Q: What does r2SCAN give for O vacancy with added N near the amorphous Al₂O₃/amorphous InGaZnO₄ interface (1.4 Å into the amorphous Al2O3 from interface 2) (remark: one site in one model; shallow levels aren't counted; a charge that is stable in HSE06 wasn't tried in r2SCAN)?
A: The thermodynamically stable charge state with E_F at the valence band maximum of amorphous InGaZnO₄ is 0.00 e and the stable charge state at the CBM of amorphous InGaZnO₄ is -1 e.

Q: What does HSE06 give for interstitial O near the interface of amorphous SiO2 on amorphous InGaZnO4 (model 2) (1.1 Å into the amorphous InGaZnO4 from interface 2, bonded to 2 In + 1 Zn at charge +2, bonded to 2 In + 1 Zn at charge -2) (remark: one site in one model; shallow levels aren't counted; the defect moves or rebonds away from this site)?
A: The thermodynamically stable charge state with E_F at the valence band maximum of amorphous InGaZnO₄ is 2 e and the stable charge state at the CBM of amorphous InGaZnO₄ is -2 e.